First-principles data

Task: estimate the r2SCAN result for monoclinic CaNbVO6 (space group Cm) (remark: doubtful: the cells may differ in a second way, such as a distortion that only some of them made, so their differences needn't come from the stated change).
Answer: mean interatomic distance between vanadium and its 5 nearest neighbouring atoms 1.861 angstrom and mean interatomic distance between niobium and its 5 nearest neighbouring atoms 1.959 angstrom